Simulation summary

Formula & Symmetry & System & Theory & Result \\
\hline
monoclinic CuZrS$_3$ & P2$_1$/m, no. 11 & - & r2SCAN & distance to the next valence band of its spin 0.01 eV \\
rhombohedral KBaYB$_6$O$_{12}$ & R3, no. 146 & - & r2SCAN & electrons per atom (filled shells, K 3p) 6.0; band centre from the valence band top (filled shells, K 3p) -10.82 eV; electrons per atom (filled shells, Ba 5p) 5.9; band centre from the valence band top (filled shells, Ba 5p) -10.04 eV; electrons per atom (filled shells, Y 4d) 1.1; band centre from the valence band top (filled shells, Y 4d) -2.50 eV \\
monoclinic Fe$_2$Pd$_8$Bi & C2/m, no. 12 & - & r2SCAN & magnetisation 0.57 T; spin polarisation at Fermi level -44 % \\
CsSiF5 & Imm2 & - & r2SCAN & electrons per atom (filled shells, Cs 5p) 6.0; band centre from the valence band top (filled shells, Cs 5p) -4.04 eV; electrons per atom (filled shells, Si 3p) 0.6; band centre from the valence band top (filled shells, Si 3p) -3.75 eV; electrons per atom (filled shells, F 2p) 5.7; band centre from the valence band top (filled shells, F 2p) -2.02 eV \\
monoclinic NaGeTcO$_5$ & C2/c, no. 15 & - & r2SCAN & formation energy -1.77 eV per atom \\
monoclinic NaTe$_6$ & C2/c, no. 15 & - & r2SCAN+rVV10 & formation energy -0.21 eV per atom \\
monoclinic Ag$_4$Au$_2$Bi$_3$ & C2/m, no. 12 & - & r2SCAN & colour CIELAB (L*) 85; colour CIELAB (a*) 0.00; colour CIELAB (b*) 1; colour CIELAB (C*) 1 \\
tetragonal Ca$_2$In$_9$Sn & P4/mmm, no. 123 & 119Sn Mössbauer spectroscopy & r2SCAN & isomer shift against CaSnO3 or SnO2 (Sn) 2.94 mm/s; quadrupole splitting (Sn) -0.41 mm/s; field gradient Vzz (Sn) 4.94 ×10²¹ V/m²; field gradient's asymmetry (Sn) 0.00 \\
K6CoF8 & R-3m & - & r2SCAN+U & energy above hull 26 meV/atom; density 2.62 g/cm³ \\
AcNiOsO6 & P312 & - & r2SCAN+U & net magnetic moment 0.00 μB per atom \\
Mn3(P2O7)2 & P-1 & - & r2SCAN+U & energy above hull 60 meV/atom; density 3.10 g/cm³ \\
monoclinic RbPr(CO$_3$)$_2$ & C2/c, no. 15 & - & r2SCAN & nearest neighbours (C–O) 1.27 Å; nearest neighbours (Pr–O) 2.41 Å; nearest neighbours (Rb–O) 2.90 Å \\
EuPdPt & Imma & - & r2SCAN & permittivity at 633 nm (ε1) -0.56; permittivity at 633 nm (ε2) 25 \\
hexagonal YNi$_2$Ga$_3$ & P6/mmm, no. 191 & - & r2SCAN & mean interband ε2 from 800 to 2500 nm 21 \\
orthorhombic BaInAs & Pnma, no. 62 & - & r2SCAN+rVV10 & field gradient Vzz (Ba) 6.50 ×10²¹ V/m²; field gradient's asymmetry (Ba) 0.26; quadrupole coupling size (Ba) 37.1 MHz; highest NQR line (Ba) 18.7 MHz; field gradient Vzz (In) 11.2 ×10²¹ V/m²; field gradient's asymmetry (In) 0.30 \\
triclinic Pd$_{12}$Te & P-1, no. 2 & - & r2SCAN & mean Bader charge (Pd) -0.04 e; mean Bader charge (Te) 0.44 e \\
monoclinic TiVAl & C2/m, no. 12 & - & r2SCAN & plasma frequency 2.09 eV; rms Fermi velocity 2.33 ×10⁵ m/s; resistivity times mean free path 27.9 ×10⁻¹⁶ Ω m²; lowest plasma frequency 1.26 eV; highest plasma frequency 2.43 eV; resistivity times mean free path along best axis 20.6 ×10⁻¹⁶ Ω m² \\
trigonal YbBe$_2$AsP & P3m1, no. 156 & - & r2SCAN & calculated band gap 0.00 eV \\
tetragonal SrRu$_4$Sn$_6$ & I-42m, no. 121 & - & r2SCAN & plasma frequency 0.99 eV; rms Fermi velocity 1.26 ×10⁵ m/s; resistivity times mean free path 72.6 ×10⁻¹⁶ Ω m²; lowest plasma frequency 0.86 eV; highest plasma frequency 1.22 eV; resistivity times mean free path along best axis 48.5 ×10⁻¹⁶ Ω m² \\
hexagonal LaMg$_2$In$_3$ & P6$_3$/mmc, no. 194 & - & r2SCAN & unscreened plasma energy of free electrons 4.30 eV; least unscreened plasma energy over polarisations 3.86 eV; lowest plasmon 11.31 eV; plasmonic quality −ε1/ε2 at 633 nm 0.64; sunlight absorbed by an opaque piece 31 %; daylight through a 10 nm film 20 % \\
orthorhombic YCuSnSe$_3$ & Cmcm, no. 63 & - & HSE06 & calculated least direct gap 2.03 eV; calculated band gap with spin-orbit coupling 1.63 eV; calculated least direct gap with spin-orbit coupling 1.97 eV \\
tetragonal K$_2$MnCl$_2$F$_4$ & I4/mmm, no. 139 & - & r2SCAN+U & energy above hull 9 meV/atom; density 2.44 g/cm³ \\
monoclinic C$_9$H$_{14}$BrN & P2$_1$, no. 4 & - & r2SCAN+rVV10 & electrons per atom (filled shells, C 2p) 2.9; band centre from the valence band top (filled shells, C 2p) -4.19 eV; electrons per atom (filled shells, H 1s) 0.6; band centre from the valence band top (filled shells, H 1s) -5.26 eV; electrons per atom (filled shells, N 2p) 3.9; band centre from the valence band top (filled shells, N 2p) -7.74 eV \\
orthorhombic Ti$_3$Nb$_2$Al$_3$ & Immm, no. 71 & - & r2SCAN & shear modulus 59.5 GPa; Young's modulus 155 GPa; Poisson ratio 0.30; density 5.09 g/cm³; hydrostatic bulk modulus 129 GPa; universal anisotropy index 3.1 \\
rhombohedral CdMn$_2$TiO$_6$ & R3, no. 146 & - & r2SCAN+U & calculated least direct gap 1.23 eV \\
Ca4Al2N & I41/amd & - & r2SCAN & interband ε2 (3 eV) 11; interband ε2 (5 eV) 4.2 \\
tetragonal Y$_2$Ru$_5$Al$_9$ & I4/mmm, no. 139 & - & r2SCAN & nearest neighbours (Ru–Al) 2.44 Å; nearest neighbours (Y–Al) 2.98 Å \\
tetragonal BaMg$_2$ZnGe & I4mm, no. 107 & - & r2SCAN & mean Bader basin volume (Ba) 28.4 Å³; mean Bader basin volume (Mg) 9.6 Å³; mean Bader basin volume (Zn) 36.7 Å³; mean Bader basin volume (Ge) 41.6 Å³ \\
Al(SeO4)F & C2/c & - & r2SCAN & bulk modulus 80 GPa \\
triclinic C$_9$H$_{10}$BrNO$_4$S & P-1, no. 2 & - & r2SCAN+rVV10 & elastic constant (C11) 23.9 GPa; elastic constant (C12) 10.2 GPa; elastic constant (C13) 9.8 GPa; elastic constant (C22) 18.9 GPa; elastic constant (C23) 10.0 GPa; elastic constant (C33) 15.9 GPa \\
orthorhombic Sr$_2$Pd$_5$Ge$_3$ & Ibam, no. 72 & - & r2SCAN & plasma frequency 3.05 eV; rms Fermi velocity 4.00 ×10⁵ m/s; resistivity times mean free path 23.1 ×10⁻¹⁶ Ω m²; lowest plasma frequency 2.42 eV; highest plasma frequency 3.95 eV; resistivity times mean free path along best axis 14.5 ×10⁻¹⁶ Ω m² \\
Sr3AsP2 & P-62m & - & r2SCAN+rVV10 & volume 29.0 Å³ per atom \\